| formula | system | functional | remark | result |
|---|---|---|---|---|
| TiSi₂O₆ glass | reaction Ti-O + H2O → Ti-OH + H-O of one molecule with one Ti-O bond, at one 1.79 Å bond picked as typical, with the attacked Ti bonded to 4 O, and the leaving O to 1 Si and 1 Ti at an angle of 165° to the bond, at the transition state | r²SCAN+rVV10 | a learned potential made the glass; other bonds change too; the attacked bond doesn't fully break | Bader charge on the attacked Ti atom 2.29 e; QTAIM charge of the leaving O atom -1.47 e; atoms-in-molecules (AIM) net charge of the molecule's oxygen -1.23 e; Bader charge on the transferred H atom 0.67 e |
| TiO₂ glass | reaction Ti-O + HF → Ti-F + H-O of one molecule with one Ti-O bond, at one 1.79 Å bond picked for a low product, with the attacked Ti bonded to 5 O, and the leaving O to 2 Ti at an angle of 138° to the bond, at the transition state | r²SCAN+rVV10 | a learned potential made the glass; other bonds change too; the attacked bond doesn't fully break | Bader charge on the attacked Ti atom 2.32 e; QTAIM charge of the leaving O atom -1.18 e; atoms-in-molecules (AIM) net charge of the molecule's fluorine -0.74 e; Bader charge on the transferred H atom 0.66 e |